Simulation summary

formula  symmetry  case  method  remark  highest Γ-point phonon frequency [1/cm]
RbLi₂Sb  R3̄m  -  DFT-LDA  without LO-TO splitting  412
LaYInCd  F4̄3m  -  DFT (PBEsol)  without LO-TO splitting  130
AuNO₂F₆  P2/m  -  SevenNet-0+D3(BJ) (machine-learned potential)  without LO-TO splitting  2460
LaAlF6  Fm-3m  -  PBEsol+SOC  without LO-TO splitting  622
ZrPt8  I4/mmm  -  SevenNet-0 (machine-learned potential)  without LO-TO splitting  141
Rh₂CuZn₃  Cmmm  constrained to the Rh₂AgZn₃ lattice  hybrid DFT (HSE06)  without LO-TO splitting  229
In2Ga2P3Sb  Cmm2  -  DFT (PBEsol)  without LO-TO splitting  320
AuTaO₃  R3̄c  -  DFT (r2SCAN)  without LO-TO splitting  881
WNiCuAl  F-43m  -  EAM (force field)  without LO-TO splitting  275
HfCoCuSi₂  I4̄m2  -  DFT (r2SCAN)  without LO-TO splitting  514
ordered NbGa₀.₅Al₁.₅  R3̄m  -  MACE-MPA-0 (machine-learned potential)  without LO-TO splitting  524
TiCrN  P4/nmm  -  DFT (r2SCAN)  without LO-TO splitting  629
MgY₃N  Pm3̄m  -  PET-OMAD-S (machine-learned potential)  without LO-TO splitting  353
Mo₄Pt₃Cu  Cmm2  -  DFT (PBEsol)  without LO-TO splitting  235
Mn3Co  P63/mmc  -  SevenNet-0 (machine-learned potential)  without LO-TO splitting  306
L12 PtNi3  Pm-3m  +2% biaxial strain in the (110) plane, other dimensions held  PET-OMat-S (machine-learned potential)  without LO-TO splitting  235